Computed values

compound; system; functional; remark; ¹⁷O quadrupole coupling constant (C_Q) [MHz]
Ga₂O₃ in the amorphous state; "O atom (bonded to 3 Ga; 3.81 Å from the defect) at an O vacancy (charge +2; the missing O was bonded to 2 Ga; nearest metals Ga at 2.5 Å, Ga at 2.9 Å, Ga at 3.2 Å, Ga at 3.4 Å and Ga at 3.6 Å)"; LAK on r²SCAN geometries; "such values missed their lab check; a learned potential made the glass; includes a lasting rearrangement of the glass"; 5.71
amorphous In-Ga-Zn-O (In:Ga:Zn = 2:1:3); "O atom (bonded to 1 In and 3 Zn; 2.81 Å from the defect) at an O vacancy holding two H (charge +2; as one H on metal and a hydroxyl; the missing O was bonded to 3 In and 1 Zn; nearest metals In at 2.0 Å, Zn at 2.3 Å, In at 2.4 Å, In at 2.8 Å and Zn at 2.8 Å)"; LAK on r²SCAN geometries; "such values missed their lab check; a learned potential made the glass; the sign means little, as η is near 1"; 2.84